First-principles data

r2SCAN+rVV10 on rescaled r2SCAN geometries gives the V_Si–He complex in nickel monosilicide (Pnma, orthorhombic) (remark: not checked against measurements) a log₁₀ cv for 50% He trapping at 100 °C (cv in vacancies per host atom) of -35.3, a log₁₀ cv for 50% He trapping at 400 °C (cv in vacancies per host atom) of -20.0 and a log₁₀ cv for 50% He trapping at 800 °C (cv in vacancies per host atom) of -12.9.
r2SCAN+rVV10 on rescaled r2SCAN geometries predicts that He trapped at a vacancy of Ti in TiN (Fm-3m) (remark: not checked against measurements) has a log₁₀ cv for 50% He trapping at 100 °C (cv in vacancies per host atom) of -54.8, a log₁₀ cv for 50% He trapping at 400 °C (cv in vacancies per host atom) of -30.5 and a log₁₀ cv for 50% He trapping at 800 °C (cv in vacancies per host atom) of -19.3.
RPBE on rescaled r2SCAN geometries predicts that He trapped at a vacancy of N in TaN (P-6m2) (remark: not checked against measurements) has a log₁₀ cv for 50% He trapping at 100 °C (cv in vacancies per host atom) of -21.2, a log₁₀ cv for 50% He trapping at 400 °C (cv in vacancies per host atom) of -12.3 and a log₁₀ cv for 50% He trapping at 800 °C (cv in vacancies per host atom) of -8.3.